Computed values

compound  space group  system  method  result
YRu3GaBi  P-6m2  -  PBEsol  density of states within about 0.2 eV of the Fermi energy 1.095 states/eV per atom; highest spin moment of any atom 0.231 μB
Ca2SnPCl3  P4/mmm  -  r2SCAN  ΔHf -1.7 eV atom⁻¹
rutile SnO2  P42/mnm  -3% uniaxial strain along [001], other dimensions held  rigid-ion Morse (force field)  strain energy 14.98 meV/atom; uniaxial normal stress (compression negative) -13.71 GPa
ordered In0.8Al0.2P0.4As0.6  R3m  -  PBE  ΔHf -0.3 eV atom⁻¹